CoNbB2(010) surface (#62) (4.7 Å slab) was studied in DFT (PBEsol), where its surface energy γ equals 3.60 J/m². Zr2S3(11-20) surface (#148) (9.2 Å slab) was studied in DFT (r2SCAN), where its electron work function equals 4.63 eV. Within DFT (r2SCAN), Ca3PBr3 (#221) is found to have a ΔE_f of -2.11 eV/atom. Within DFT (r2SCAN), Al5InSb6 (#6) is found to have a computed maximum gap around the Fermi energy of 1.353 eV and a computed HOMO-LUMO gap of 1.353 eV. An Ag atom occupying a Pd lattice site (next to 4 Cu, 4 Mg and 6 Pd) in CuPd5Mg4 (#123) (1/20 substitution) was studied in PET-OMAD-S (machine-learned potential), where its substitutional energy equals 0.73 eV. Within DFT (r2SCAN), Sc3CuZn2CdSi2 (Amm2) is found to have a density of states N(E) averaged over approximately E_F ± 0.4 eV of 0.306 states/eV per atom and a mixing energy relative to Sc3CuZn3Si2 and Sc3CuCd3Si2 in the P-62m structure of 5.468 meV atom⁻¹. Within AM05, an In atom occupying a Zn lattice site in Zn4Pd4Ba3 (#121) (1/12 substitution) is found to have a density of states N(E) averaged over approximately E_F ± 0.4 eV of 0.536 states/eV per atom. Within PET-OMAD-S (machine-learned potential), Mg4SnGe3N8 (P1) is found to have a speed of sound (shear waves, polycrystal) of 4.080 km s⁻¹ and a Debye temperature from elastic constants of 585.7 K.